| Formula | System | Method | Remark | ⁶⁷Zn quadrupolar coupling constant C_Q [MHz] | η_Q |
|---|---|---|---|---|---|
| low-density non-crystalline InGaZnO4 (mass density 5.24 g/cm³) | Zn atom (bonded to 3 O; 2.57 Å from the defect) at an O vacancy (charge 0; the missing O was bonded to 2 In and 2 Zn; nearest metals In at 1.8 Å, In at 2.2 Å, Zn at 2.5 Å and Zn at 2.6 Å) | r2SCAN meta-GGA | such values missed their lab check; a learned potential made the glass | 46.1 | 0.85 |